DFT-r2SCAN predicts that Sc5Mg2Hf (I4/mmm) has a Sc-3d N(EF) per eV per Sc atom of 0.83 and a Hf-5d N(EF) per eV per Hf atom of 1.19.